Simulation summary

Compound, Symmetry, Method, Remark, Magnetic moment [μB/atom], experimental value
CdZn₂Se₃, No. 36, r2SCAN+rVV10, -, 0.0, -
SrMnZr₇O₁₆, No. 1, r2SCAN0, the magnetic order is undecided, 0.2, -
Sn₂Te₅, No. 12, r2SCAN+rVV10, -, 0.0, -
V₁₅GeP₆₄, No. 5, r²SCAN, the magnetic order is undecided, 0.0, -
α-Ge₃N₄, -, r2SCAN+rVV10, -, 0.0, -
CaMn₂Bi₂, No. 11, r2SCAN+rVV10, -, 0.0, -
Tm₄N₃Se, No. 166, HSE, 4f moments left out, 0.0, -
MoNiB2, Pnma, r²SCAN, -, 0.0, -
CaHI, No. 129, r2SCAN+rVV10, -, 0.0, -
W₂Co₂₁B₆, No. 225, r²SCAN, -, 0.8, -
Ca₁₂HfTi₁₁(BO₃)₂₄, No. 2, r²SCAN, -, 0.0, -
Cu₁₆Mg₇MnSn₈Te₃₂, No. 121, r2SCAN+rVV10, the magnetic order is undecided, 0.1, -
CeRu2Ge2, I4/mmm, r²SCAN, -, 0.2, "saturation moment per atom = 0.38 μB (ThCr2Si2 type, spontaneous moment, approximate)"
CeMn₂Ge₄O₁₂, No. 125, r2SCAN+U, -, 0.0, -
DyCu4Al, P3m1, r²SCAN, 4f moments left out, 0.0, -
Zr₂CuSi₂, No. 12, r2SCAN+rVV10, -, 0.0, -
Sc₃SiS₂, No. 12, r²SCAN, -, 0.0, -
Zn₂TiO₄, No. 95, HSE, -, 0.0, -
YCuOSe, No. 129, GGA-PBEsol, -, 0.0, -
Ba5In2Bi6, Pbam, r2SCAN+rVV10, -, 0.0, -
Gd₅N, No. 12, r2SCAN+rVV10, -, 0.0, -
CsAu2Bi2, C2/m, r2SCAN+rVV10, -, 0.0, -
Nb3Ru4Zn, P4/mmm, r²SCAN, -, 0.0, -
Cd₂SiS₄, No. 82, HSE, -, 0.0, -